Calculated properties

gaseous Mo(MeCp)(CO)(NO), name: carbonyl(methylcyclopentadienyl)(nitrosyl)molybdenum
functional: binary-encounter-Bethe (BEB) theory on G0W0 levels//ωB97X-D3(BJ)
remark: not checked against measurements
electron-impact ionisation rate coefficient for Maxwellian electrons at kT = 2 eV: 1.6e-15 m³/s
electron-impact ionisation rate coefficient for Maxwellian electrons at kT = 3 eV: 9.2e-15 m³/s
electron-impact ionisation rate coefficient for Maxwellian electrons at kT = 5 eV: 4.6e-14 m³/s
electron-impact ionisation rate coefficient for Maxwellian electrons at kT = 10 eV: 2.1e-13 m³/s

gaseous Mo(C6H6)(CO)3, name: (benzene)tricarbonylmolybdenum
functional: binary-encounter-Bethe (BEB) theory on G0W0 levels//ωB97X-D3(BJ)
remark: not checked against measurements
electron-impact ionisation rate coefficient for Maxwellian electrons at kT = 2 eV: 1.9e-15 m³/s
electron-impact ionisation rate coefficient for Maxwellian electrons at kT = 3 eV: 1e-14 m³/s
electron-impact ionisation rate coefficient for Maxwellian electrons at kT = 5 eV: 4.9e-14 m³/s
electron-impact ionisation rate coefficient for Maxwellian electrons at kT = 10 eV: 2.2e-13 m³/s

gaseous MgI(OH), name: hydroxoiodomagnesium
functional: binary-encounter-Bethe (BEB) theory on G0W0 levels//ωB97X-D3(BJ)
remark: not checked against measurements
electron-impact ionisation rate coefficient for Maxwellian electrons at kT = 2 eV: 5.2e-16 m³/s
electron-impact ionisation rate coefficient for Maxwellian electrons at kT = 3 eV: 3.8e-15 m³/s
electron-impact ionisation rate coefficient for Maxwellian electrons at kT = 5 eV: 2.1e-14 m³/s
electron-impact ionisation rate coefficient for Maxwellian electrons at kT = 10 eV: 9.2e-14 m³/s

gaseous VCl3(NHtBu), name: (tert-butylamido)trichlorovanadium
functional: binary-encounter-Bethe (BEB) theory on Hartree-Fock orbitals with an ωB97M-V threshold
remark: not checked against measurements; its ionization threshold is unsure
electron-impact ionisation rate coefficient for Maxwellian electrons at kT = 2 eV: 3.7e-16 m³/s
electron-impact ionisation rate coefficient for Maxwellian electrons at kT = 3 eV: 3.5e-15 m³/s
electron-impact ionisation rate coefficient for Maxwellian electrons at kT = 5 eV: 2.6e-14 m³/s
electron-impact ionisation rate coefficient for Maxwellian electrons at kT = 10 eV: 1.5e-13 m³/s

gaseous GaCl3(NHMe2), name: trichloro(dimethylamine)gallium
functional: binary-encounter-Bethe (BEB) theory on G0W0 levels//ωB97X-D3(BJ)
remark: not checked against measurements
electron-impact ionisation rate coefficient for Maxwellian electrons at kT = 2 eV: 3.9e-16 m³/s
electron-impact ionisation rate coefficient for Maxwellian electrons at kT = 3 eV: 3.7e-15 m³/s
electron-impact ionisation rate coefficient for Maxwellian electrons at kT = 5 eV: 2.7e-14 m³/s
electron-impact ionisation rate coefficient for Maxwellian electrons at kT = 10 eV: 1.4e-13 m³/s

gaseous SbCl2Br, name: bromodichloroantimony
functional: binary-encounter-Bethe (BEB) theory on G0W0 levels//ωB97X-D3(BJ)
remark: not checked against measurements
electron-impact ionisation rate coefficient for Maxwellian electrons at kT = 2 eV: 4e-16 m³/s
electron-impact ionisation rate coefficient for Maxwellian electrons at kT = 3 eV: 3.6e-15 m³/s
electron-impact ionisation rate coefficient for Maxwellian electrons at kT = 5 eV: 2.4e-14 m³/s
electron-impact ionisation rate coefficient for Maxwellian electrons at kT = 10 eV: 1.2e-13 m³/s

gaseous Cu(O2CH)2, name: bis(formato)copper
functional: binary-encounter-Bethe (BEB) theory on G0W0 levels//ωB97X-D3(BJ)
remark: not checked against measurements
electron-impact ionisation rate coefficient for Maxwellian electrons at kT = 2 eV: 1.2e-16 m³/s
electron-impact ionisation rate coefficient for Maxwellian electrons at kT = 3 eV: 1.3e-15 m³/s
electron-impact ionisation rate coefficient for Maxwellian electrons at kT = 5 eV: 1.1e-14 m³/s
electron-impact ionisation rate coefficient for Maxwellian electrons at kT = 10 eV: 6.7e-14 m³/s

gaseous IrS3, name: iridium trisulfide
functional: binary-encounter-Bethe (BEB) theory on G0W0 levels//ωB97X-D3(BJ)
remark: not checked against measurements; spin-contaminated
electron-impact ionisation rate coefficient for Maxwellian electrons at kT = 2 eV: 7.3e-16 m³/s
electron-impact ionisation rate coefficient for Maxwellian electrons at kT = 3 eV: 5.4e-15 m³/s
electron-impact ionisation rate coefficient for Maxwellian electrons at kT = 5 eV: 3.1e-14 m³/s
electron-impact ionisation rate coefficient for Maxwellian electrons at kT = 10 eV: 1.4e-13 m³/s

gaseous Ta(SiH3)Cl4, name: tetrachloro(silyl)tantalum
functional: binary-encounter-Bethe (BEB) theory on G0W0 levels//ωB97X-D3(BJ)
remark: not checked against measurements
electron-impact ionisation rate coefficient for Maxwellian electrons at kT = 2 eV: 4.8e-16 m³/s
electron-impact ionisation rate coefficient for Maxwellian electrons at kT = 3 eV: 4.5e-15 m³/s
electron-impact ionisation rate coefficient for Maxwellian electrons at kT = 5 eV: 3.2e-14 m³/s
electron-impact ionisation rate coefficient for Maxwellian electrons at kT = 10 eV: 1.7e-13 m³/s

gaseous V(NH2)3, name: triamidovanadium
functional: binary-encounter-Bethe (BEB) theory on G0W0 levels//ωB97X-D3(BJ)
remark: not checked against measurements
electron-impact ionisation rate coefficient for Maxwellian electrons at kT = 2 eV: 6.6e-16 m³/s
electron-impact ionisation rate coefficient for Maxwellian electrons at kT = 3 eV: 4.3e-15 m³/s
electron-impact ionisation rate coefficient for Maxwellian electrons at kT = 5 eV: 2.3e-14 m³/s
electron-impact ionisation rate coefficient for Maxwellian electrons at kT = 10 eV: 1e-13 m³/s

gaseous ZnMePh, name: methyl(phenyl)zinc
functional: binary-encounter-Bethe (BEB) theory on G0W0 levels//ωB97X-D3(BJ)
remark: not checked against measurements
electron-impact ionisation rate coefficient for Maxwellian electrons at kT = 2 eV: 7.6e-16 m³/s
electron-impact ionisation rate coefficient for Maxwellian electrons at kT = 3 eV: 5.3e-15 m³/s
electron-impact ionisation rate coefficient for Maxwellian electrons at kT = 5 eV: 3.1e-14 m³/s
electron-impact ionisation rate coefficient for Maxwellian electrons at kT = 10 eV: 1.5e-13 m³/s

gaseous GaMe2(hfac), name: (hexafluoroacetylacetonato)dimethylgallium
functional: binary-encounter-Bethe (BEB) theory on G0W0 levels//ωB97X-D3(BJ)
remark: not checked against measurements
electron-impact ionisation rate coefficient for Maxwellian electrons at kT = 2 eV: 2.9e-16 m³/s
electron-impact ionisation rate coefficient for Maxwellian electrons at kT = 3 eV: 2.8e-15 m³/s
electron-impact ionisation rate coefficient for Maxwellian electrons at kT = 5 eV: 2.2e-14 m³/s
electron-impact ionisation rate coefficient for Maxwellian electrons at kT = 10 eV: 1.4e-13 m³/s

gaseous RhF2(OH), name: difluoro(hydroxo)rhodium
functional: binary-encounter-Bethe (BEB) theory on G0W0 levels//ωB97X-D3(BJ)
remark: not checked against measurements
electron-impact ionisation rate coefficient for Maxwellian electrons at kT = 2 eV: 1e-16 m³/s
electron-impact ionisation rate coefficient for Maxwellian electrons at kT = 3 eV: 1.1e-15 m³/s
electron-impact ionisation rate coefficient for Maxwellian electrons at kT = 5 eV: 8.7e-15 m³/s
electron-impact ionisation rate coefficient for Maxwellian electrons at kT = 10 eV: 5.3e-14 m³/s

gaseous Ge(SiH3), name: (silyl)germanium
functional: binary-encounter-Bethe (BEB) theory on G0W0 levels//ωB97X-D3(BJ)
remark: not checked against measurements
electron-impact ionisation rate coefficient for Maxwellian electrons at kT = 2 eV: 9e-16 m³/s
electron-impact ionisation rate coefficient for Maxwellian electrons at kT = 3 eV: 5.1e-15 m³/s
electron-impact ionisation rate coefficient for Maxwellian electrons at kT = 5 eV: 2.4e-14 m³/s
electron-impact ionisation rate coefficient for Maxwellian electrons at kT = 10 eV: 9.4e-14 m³/s

gaseous Co(allyl)(CO)2, name: (allyl)dicarbonylcobalt
functional: binary-encounter-Bethe (BEB) theory on Hartree-Fock orbitals with an ωB97M-V threshold
remark: not checked against measurements; its ionization threshold is unsure
electron-impact ionisation rate coefficient for Maxwellian electrons at kT = 2 eV: 5.7e-16 m³/s
electron-impact ionisation rate coefficient for Maxwellian electrons at kT = 3 eV: 3.4e-15 m³/s
electron-impact ionisation rate coefficient for Maxwellian electrons at kT = 5 eV: 1.9e-14 m³/s

gaseous VF4, name: vanadium tetrafluoride
functional: binary-encounter-Bethe (BEB) theory on G0W0 levels//ωB97X-D3(BJ)
remark: not checked against measurements; a structure keeps a stray imaginary mode
electron-impact ionisation rate coefficient for Maxwellian electrons at kT = 2 eV: 2.2e-17 m³/s
electron-impact ionisation rate coefficient for Maxwellian electrons at kT = 3 eV: 3.5e-16 m³/s
electron-impact ionisation rate coefficient for Maxwellian electrons at kT = 5 eV: 4e-15 m³/s
electron-impact ionisation rate coefficient for Maxwellian electrons at kT = 10 eV: 3.2e-14 m³/s